First-principles data

YVS4 in P-1 was studied in r²SCAN+rVV10, where its d_NN(V–S) equals 2.10 angstrom and its d_NN(Y–S) equals 2.72 angstrom.
Co3Sb4O6F6 in R3 was studied in r²SCAN+U, where its formation energy relative to the convex hull equals 0.0 meV/atom, its density ρ equals 5.31 g/cm^3 and its ΔE_f with SOC equals -1.905 eV per atom.
Within hybrid DFT (HSE06), the (111) surface plane of KLi3GeO4 in P-1 (outermost layer 2 Li, subsurface Li, from the bulk band edges) is found to have an IP of 5.59 eV.
Within DFT (r2SCAN), Fe at infinite dilution in γ-Cu9In4 (remark: it replaces Cu; with a chemical potential of 0.0 eV for the replaced atom) is found to have a ΔH_sol (elemental solute reference) of 0.75 eV.
Within r²SCAN+rVV10, PdPtTe4 in P2/m is found to have a V/N of 24.7 A^3/atom.
Within r²SCAN+U, a random mixed crystal of FeTiO3 in R-3c is found to have a formation energy per atom of -2.54 eV per atom.
The (11-2) surface plane of Cu2CdSiSe3S in Cm (outermost layer Se, subsurface Si, from the bulk band edges) was studied in hybrid DFT (HSE06), where its IP equals 5.70 eV.
Within r²SCAN with HSE06 band edges, the point defect Vac_{Ta} in Ta2Pd3Se8 in Pbam is found to have an unpaired electron number in the q = +1 state of 0.00, an unpaired electron number in the q = 0 state of 1 and an unpaired electron number in the q = -1 state of 0.00.
Within r²SCAN with HSE06 band edges, Na vacancy in antifluorite Na2S in Fm-3m (remark: further charges may be stable) is found to have a (0/−) level relative to the valence band maximum of 1.30 eV and a (0/−) level's depth below the conduction band minimum of 2.23 eV.
Within r²SCAN+rVV10, BaSrPtGe in R3m is found to have an E_exf of 33.8 meV/Å², an E_exf per atom of 143 meV/atom, a vacuum level difference between the two sides of the monolayer of 0.03 eV, a monolayer thickness between outermost atomic centers of 3.88 angstrom and a strain ε of the layer when freed from the bulk of 1.4 %.
The (100) surface of Ba3GeO5 in I4/mcm (ending in Ba over 2 O, from the bulk band edges) was studied in hybrid DFT (HSE06), where its IP equals 2.61 eV.
Within DD-RSH-CAM, the point defect Li_{Ca} in Sr6CaHf(BO3)6 in R-3 is found to have a (2+/+) level relative to the valence band maximum of 0.86 eV, a (2+/+) level's depth below the conduction band minimum of 7.70 eV, a (+/−) level relative to the valence band maximum of 2.57 eV and a (+/−) level's depth below the conduction band minimum of 6.00 eV.
The point defect Pr_{Sc} in Sc2TeS2 in Immm (growth conditions most conducive to defect formation) was studied in r²SCAN+rVV10 with HSE06 band edges, where its midgap formation energy equals 0.99 eV.
Within hybrid DFT (HSE06), the (0001) surface plane of CsTbS2 in R-3m (outermost layer half a layer of Cs, subsurface S, from the bulk band edges) (remark: 4f levels left out) is found to have an IP of 2.29 eV.
Within DFT (r2SCAN), the (101) surface plane of BaAuSn3 in I4mm (outermost layer half a layer of Ba, subsurface Sn and Sn) is found to have an electron work function of 2.90 eV.
The point defect Se_{Zn} in ordered Cd0.25Zn0.75Se in P-43m was studied in r²SCAN with HSE06 band edges (remark: further charges may be stable), where its unpaired electron number in the q = +2 state equals 0.00, its unpaired electron number in the q = +1 state equals 1, its unpaired electron number in the q = 0 state equals 0.00 and its unpaired electron number in the q = -2 state equals 0.00.
Within DFT (r2SCAN), the (100) surface plane of MgWRu2 in Fm-3m (outermost layer half a layer of Ru, subsurface MgW) is found to have a surface relaxation Δz of the outer Ru atoms (relative to the slab center, outward positive) of -0.23 angstrom.
The (001) surface plane of MnIr3Al4 in Pmmm (outermost layer MnAl, subsurface IrAl) was studied in DFT (r2SCAN), where its electron work function equals 4.39 eV.
Within DFT (r2SCAN), the (01-12) surface plane of ZnGeAsP in R3m (outermost layer AsP, subsurface Ge and, on the other side, outermost layer Zn, subsurface Ge) is found to have an averaged surface energy E_surf of 0.85 J/m2 and a mean surface stress (f_xx + f_yy)/2 (tension positive) of 0.5 N/m.
Within r²SCAN+rVV10 with HSE06 band edges, SrCa2Se3 in P-3m1 is found to have a Fermi-level limit for hole doping measured upward from the top of the valence band of -0.55 eV and an n-type doping limit below the CBM of -1.25 eV.
Within DFT (r2SCAN), the (110) surface plane of Ba4SrCa4 in I4/mmm (outermost layer Ba2Ca, subsurface SrCa2) is found to have an isotropic surface stress f (tensile positive) of 0.3 N/m.
The (001) surface of BaIrIn4 in Pmma (ending in Ba over 2 In) was studied in DFT (r2SCAN), where its electron work function equals 2.73 eV.
Within r²SCAN+U, the (101) surface plane of Ba3CrO5 in I4/mcm (outermost layer half a layer of O, subsurface O and Ba, from the bulk band edges) is found to have an IP of 3.59 eV.
The (110) surface plane of half-Heusler TiRhSb in F-43m (outermost layer TiRhSb, subsurface TiRhSb, from the bulk band edges) was studied in DFT (r2SCAN), where its E_vac − E_CBM equals 3.52 eV.
Cl_{S}-P_{S} in molybdenite (molybdenum disulphide) in P63/mmc was studied in DFT (r2SCAN), where its E_rel (lowest found at r = 4.44 Å, q = 0, zero at the nearest pair) equals 0.00 eV and its E_rel (lowest found at r = 4.77 Å, q = 0, zero at the nearest pair) equals 0.28 eV.
Zr on Sr's site in Sr4Zr3TiO12 in P-1 (site 2i at 0.5 0.98 0.74) was studied in r²SCAN with HSE06 band edges (remark: further charges may be stable), where its zero-phonon line for hole capture in charge state +1 equals 3.80 eV, its relaxation energy for hole capture in charge state +1 equals 0.98 eV, its mean phonon energy E_ph for capture of a hole by the +1 charge state equals 76 meV, its Huang–Rhys factor S (lower bound, hole capture, q = +1) equals 12.9, its classical barrier for nonradiative hole capture in charge state +1 equals 2.02 eV and its E_em (radiative h⁺ capture, initial charge +1) equals 2.82 eV.
The (10-17) surface of SiAsTe3 in R-3 (ending in Te over Te (out of SiTe), Si (out of SiTe), As, Te and Te) was studied in r²SCAN+rVV10, where its isotropic surface stress f (tensile positive) equals 0.2 N/m.
The point defect Al_{i} in aluminium selenide (Al2Se3) in Cc was studied in r²SCAN with HSE06 band edges (remark: further charges may be stable), where its emission linewidth at 300 K for hole capture by the +2 charge state equals 0.50 eV.
The point defect Vac_{P} in magnesium germanium phosphide (MgGeP2) in I-42d was studied in hybrid DFT (HSE06) (remark: further charges may be stable), where its (3+/+) level relative to the valence band maximum equals 0.13 eV, its (3+/+) level's depth below the conduction band minimum equals 1.98 eV, its (+/0) level relative to the valence band maximum equals 0.76 eV, its (+/0) level's depth below the conduction band minimum equals 1.35 eV, its (0/−) level relative to the valence band maximum equals 1.09 eV and its (0/−) level's depth below the conduction band minimum equals 1.01 eV.
The (100) surface plane of ZrNi4Ag in F-43m (outermost layer 2 Ni, subsurface Zr and, on the other side, outermost layer Ag, subsurface 2 Ni) was studied in DFT (r2SCAN), where its averaged surface energy E_surf equals 2.38 J/m2 and its mean surface stress (f_xx + f_yy)/2 (tension positive) equals 2.1 N/m.
A neutral Y vacancy in pyrochlore Y2Ti2O7 in Fd-3m (Y-rich) was studied in DFT (r2SCAN), where its formation energy E_f equals 12.70 eV.
The point defect Zr_{Sc} in Cs2LiScCl6 in R-3m (3b site (0, 0, 0.5), under growth conditions most favorable to the defect) was studied in r²SCAN+rVV10 with HSE06 band edges (remark: further charges may be stable), where its defect formation energy at the valence band maximum (q = +1) equals -3.82 eV and its defect formation energy at the valence band maximum (q = 0) equals 0.20 eV.